formula & system & method & remark & segregation energy from a substitutional site in bulk Cu (negative if bound) (most stable site) [eV] \\
\hline
As at the Σ3 symmetric tilt boundary with (111) boundary plane and [1-10] tilt axis in fcc Cu & one solute atom per 0.66 nm² & RPBE & the same calculation in r2SCAN missed its lab check & -0.01 \\